crystal  system  theory  remark  O 1s BE shift vs. mean O BE of the defect-free film [eV]
a-InGaO (In:Ga = 3:1)  O atom (neighbours Ga at 1.92 Å (which has 4 O), In at 2.21 Å (5 O), In at 2.32 Å (5 O), In at 2.48 Å (6 O); 3.15 Å from the defect) at an O vacancy holding one H (charge +1; as H on metal; the missing O was bonded to 2 In and 2 Ga; nearest metals Ga at 1.9 Å, In at 2.3 Å, Ga at 2.4 Å, In at 2.5 Å and Ga at 3.4 Å)  r2SCAN ΔSCF  not checked against measurements; a learned potential made the glass; the structure isn't a minimum in HSE06; includes a lasting rearrangement of the glass; without the cell's charged background, about 0.2 eV higher per unit of positive charge  0.82
amorphous Ga-Zn oxide (Ga:Zn = 2:1)  O atom (neighbours Ga at 1.84 Å (which has 4 O), Ga at 1.84 Å (4 O), Ga at 1.87 Å (4 O); 3.92 Å from the defect) at an O vacancy holding one H (charge +1; as H on metal; the missing O was bonded to 2 Ga and 1 Zn; nearest metals Ga at 1.8 Å, Zn at 2.1 Å, Ga at 2.7 Å, Ga at 3.6 Å and Ga at 3.6 Å)  r2SCAN ΔSCF  not checked against measurements; a learned potential made the glass; without the cell's charged background, about 0.2 eV higher per unit of positive charge  0.81
amorphous multicomponent oxide with In, Ga and Zn cations in a mole ratio of 1:2:1  O atom (neighbours Ga at 1.80 Å (which has 4 O), Ga at 1.83 Å (4 O), Zn at 1.94 Å (4 O)), defect-free, melt-quenched sample 5  r2SCAN ΔSCF  not checked against measurements; a learned potential made the glass  0.22
a-InGaO (In:Ga = 1:5)  O atom (neighbours Ga at 1.82 Å (which has 4 O), Ga at 1.92 Å (5 O), Ga at 2.02 Å (5 O)), defect-free, melt-quenched sample 8  LAK ΔSCF on r2SCAN geometries  not checked against measurements; a learned potential made the glass  -0.43